Ti4CuAu3 in Pmm2 by LDA -> total magnetic moment per atom 0.0 Bohr magnetons per atom
AuReN2 in P6_3/mmc by PBEsol -> total magnetic moment per atom 0.0 Bohr magnetons per atom
Rb4Mg4RhBi3 in C2/m by r2SCAN -> total magnetic moment per atom 0.0 Bohr magnetons per atom
Al4SnSb2Te in I-4 by r²SCAN+rVV10 -> total magnetic moment per atom 0.0 Bohr magnetons per atom